Simulation summary

PET-MAD-S 1.6+D3(BJ) (machine-learned potential) gives ordered In₀.₅Al₀.₅S₀.₅Se₀.₅ in Pm a bulk modulus of 33 GPa.

PBEsol predicts that Ta3MoSi2 in Fmm2 has a volume of 15.4 Å³/atom.